Compound & Symmetry & Functional & Result \\
\hline
Sc2TiRh5B2 & P4/mbm & DFT (r2SCAN) & absolute value of eQV_zz/h at the titanium nucleus 3.11 MHz; highest nuclear quadrupole resonance frequency of titanium 0.666 MHz; principal EFG component V$_{zz}$ at the B site -0.26 ×10²¹ V/m²; asymmetry parameter η of the B EFG tensor 0.27; absolute value of eQV_zz/h at the boron nucleus 0.256 MHz; highest nuclear quadrupole resonance frequency of boron 0.130 MHz \\
PdCu$_{2}$ & I4/mmm, no. 139 & DFT (r2SCAN) & absolute value of eQV_zz/h at the copper nucleus 2.58 MHz; highest nuclear quadrupole resonance frequency of copper 1.29 MHz \\
NbAu$_{8}$Al$_{2}$ & C2/m, no. 12 & DFT (r2SCAN) & absolute value of eQV_zz/h at the aluminum nucleus 6.41 MHz; highest nuclear quadrupole resonance frequency of aluminum 1.75 MHz \\
Gd$_{4}$NS$_{3}$Cl$_{3}$ & P6$_{3}$mc, no. 186 & DFT (r2SCAN) & absolute value of eQV_zz/h at the sulfur nucleus 3.06 MHz; highest nuclear quadrupole resonance frequency of sulfur 1.76 MHz; principal EFG component V$_{zz}$ at the Cl site -2.86 ×10²¹ V/m²; asymmetry parameter η of the Cl EFG tensor 0.02; absolute value of eQV_zz/h at the chlorine nucleus 5.65 MHz; highest nuclear quadrupole resonance frequency of chlorine 2.82 MHz \\
ScInS$_{2}$ & R3m, no. 160 & DFT (r2SCAN) & absolute value of eQV_zz/h at the indium nucleus 62.1 MHz; highest nuclear quadrupole resonance frequency of indium 10.4 MHz \\
K2BaSbF & P4/mmm & r²SCAN+rVV10 & absolute value of eQV_zz/h at the barium nucleus 39.4 MHz; highest nuclear quadrupole resonance frequency of barium 19.7 MHz; principal EFG component V$_{zz}$ at the Sb site 4.02 ×10²¹ V/m²; asymmetry parameter η of the Sb EFG tensor 0.00; absolute value of eQV_zz/h at the antimony nucleus 52.8 MHz; highest nuclear quadrupole resonance frequency of antimony 15.8 MHz \\
CuAu$_{8}$Al$_{2}$ & P$\bar{1}$, no. 2 & DFT (r2SCAN) & absolute value of eQV_zz/h at the aluminum nucleus 3.03 MHz; highest nuclear quadrupole resonance frequency of aluminum 0.820 MHz \\
SrTcF$_{6}$ & R$\bar{3}$m, no. 166 & DFT (r2SCAN) & absolute value of eQV_zz/h at the technetium nucleus 9.84 MHz; highest nuclear quadrupole resonance frequency of technetium 1.64 MHz; principal EFG component V$_{zz}$ at the F site 10.3 ×10²¹ V/m²; asymmetry parameter η of the F EFG tensor 0.43 \\